{"compound": "orthorhombic ordered Hf0.25Zr0.75Se2", "space_group": "Amm2, orthorhombic", "method": "DFT-PBEsol", "remark": "doubtful: the gap is so narrow that the bands may be inverted", "directional harmonic mean hole mass ⟨1/m_h*⟩⁻¹ [m_e]": 0.243}
{"compound": "tetragonal Ba3Zr2SnO9", "space_group": "P4/mmm, tetragonal", "system": "P = 4 GPa", "method": "DFT (r2SCAN)", "directional harmonic mean hole mass ⟨1/m_h*⟩⁻¹ [m_e]": 1.326}
{"compound": "orthorhombic strontium titanium oxide", "space_group": "Imma, orthorhombic", "method": "DFT-PBE", "remark": "doubtful", "directional harmonic mean hole mass ⟨1/m_h*⟩⁻¹ [m_e]": 1.454}
{"compound": "hexagonal In2GaAlS6", "space_group": "P-6m2, hexagonal", "system": "P = 0.5 GPa", "method": "GLLB-SC", "directional harmonic mean hole mass ⟨1/m_h*⟩⁻¹ [m_e]": 1.161}
{"compound": "SnZrSe4", "space_group": "I-4", "method": "DFT (r2SCAN)", "directional harmonic mean hole mass ⟨1/m_h*⟩⁻¹ [m_e]": 0.880}
{"compound": "triclinic ordered GeS0.25Se0.75", "space_group": "P-1, triclinic", "method": "DFT (LDA)", "remark": "doubtful: the k-points may have missed a band edge, or a crossing of bands", "directional harmonic mean hole mass ⟨1/m_h*⟩⁻¹ [m_e]": 2.245}
{"compound": "orthorhombic Sn3ZnO4", "space_group": "Amm2, orthorhombic", "method": "PBE+D3(BJ)", "directional harmonic mean hole mass ⟨1/m_h*⟩⁻¹ [m_e]": 0.782}
{"compound": "LaPb2TaO6", "space_group": "C2/m", "system": "+2.4% biaxial strain in the (001) plane, other dimensions held", "method": "DFT (r2SCAN)", "directional harmonic mean hole mass ⟨1/m_h*⟩⁻¹ [m_e]": 0.929, "ΔE vs. the undeformed cell [meV atom⁻¹]": 13.25, "average in-plane stress (tensile positive) [GPa]": 5.783}
{"compound": "trigonal In4TeSeS2", "space_group": "P3m1, trigonal", "method": "r2SCAN+rVV10", "directional harmonic mean hole mass ⟨1/m_h*⟩⁻¹ [m_e]": 0.499}
{"compound": "NaLiTaNbO6", "space_group": "R3", "system": "+2.4% uniaxial strain along [0001]", "method": "DFT-PBE", "remark": "doubtful", "directional harmonic mean hole mass ⟨1/m_h*⟩⁻¹ [m_e]": 3.572}
{"compound": "triclinic Sc3Al2InN6", "space_group": "P1, triclinic", "system": "P1-ordered", "method": "DFT (r2SCAN)", "directional harmonic mean hole mass ⟨1/m_h*⟩⁻¹ [m_e]": 0.627, "relative energy E_rel (reference: Cm ordering) [meV atom⁻¹]": -3.934}
{"compound": "orthorhombic Pb3Zr2TiO9", "space_group": "Amm2, orthorhombic", "system": "-4.5% (100) biaxial strain", "method": "r2SCAN+rVV10", "directional harmonic mean hole mass ⟨1/m_h*⟩⁻¹ [m_e]": 0.585, "ΔE vs. the undeformed cell [meV atom⁻¹]": 49.62, "average in-plane stress (tensile positive) [GPa]": -14.05}